Calculated properties

BeO (P42/mnm), +1% biaxial strain in the (110) plane by evGW@r2SCAN => calculated energy band gap 10.87 eV; vs measured: unstrained BeO (P63mc): band gap = 10.6 eV